1. strontium tin oxide (SrSnO2) [C2/c, monoclinic]: r²SCAN heat of formation -2.17 eV per atom